First-principles data

Within r2SCAN meta-GGA, Ir3ZrHf2 (No. 65) is found to have a Vzz at the Hf nucleus of 5.08 ×10²¹ V/m², a η of the EFG at Hf of 0.66, a magnitude of the Hf quadrupole coupling constant of 414 MHz and a highest Hf NQR frequency of 84.6 MHz. Zn2AuZr (No. 63) was studied in r2SCAN meta-GGA, where its magnitude of the Au quadrupole coupling constant equals 148 MHz and its highest Au NQR frequency equals 78.1 MHz. Zn2Pt (No. 63) was studied in r2SCAN meta-GGA, where its T_lum (film thickness 10 nm) equals 30 %. Zr3La4O12 (No. 2) was studied in GW (G0W0 from r2SCAN), where its calculated smallest direct band-gap energy Eg,dir equals 5.92 eV, its calculated band gap with SOC equals 5.82 eV and its calculated lowest direct bandgap including spin-orbit interaction equals 5.92 eV. Within r2SCAN meta-GGA, SmZnTl (P63/mmc) is found to have a distance to the convex hull of 48 meV per atom and a formation energy with SOC of -0.459 eV atom⁻¹. Within r2SCAN meta-GGA, LaPtAu (C2/m) is found to have a η of the EFG at La of 0.33, a Vzz at the Pt nucleus of -24.4 ×10²¹ V/m² and a η of the EFG at Pt of 0.96. Antisite In on the Y sublattice in In3Sc2YSe6 (No. 12) was studied in HSE06 hybrid DFT (remark: further charges may be stable), where its trap level Et − Ev (2-/0) equals 0.23 eV and its trap depth Ec − Et (2-/0) equals 0.50 eV. AlAuLi (No. 194) was studied in r2SCAN meta-GGA, where its Vzz at the Au nucleus equals 16.1 ×10²¹ V/m², its η of the EFG at Au equals 0.00, its magnitude of the Au quadrupole coupling constant equals 213 MHz and its highest Au NQR frequency equals 106 MHz. Fe on Nb's site in CuNb3O8 (P21/c) (site 4e at 0.25 0.75 0.42, in the growth that favours it most) was studied in r2SCAN with HSE06 band edges (remark: further charges may be stable), where its formation energy with the Fermi level at midgap equals -0.68 eV. Within G0W0 from r2SCAN, pyrite-type ruthenium diselenide (structure relaxed at the r²SCAN level) is found to have a calculated smallest direct band-gap energy Eg,dir of 1.00 eV. Au2Ca6N3Cl (No. 164) was studied in r2SCAN meta-GGA, where its Vzz at the Au nucleus equals 15.9 ×10²¹ V/m², its η of the EFG at Au equals 0.00, its magnitude of the Au quadrupole coupling constant equals 210 MHz and its highest Au NQR frequency equals 105 MHz. FeCo5 (P-1) was studied in r2SCAN + spin-orbit coupling, where its Fe orbital moment for magnetization along [1 −0.56 0.14] equals 0.052 Bohr magnetons and its Fe orbital moment for magnetization along [0 0.44 1] equals 0.053 Bohr magnetons.